Simulation summary

At the MACE-MPA-0 (machine-learned potential) level, tetragonal BiCa4Se2Cl (space group I4/mmm) shows a bulk modulus of 39 GPa.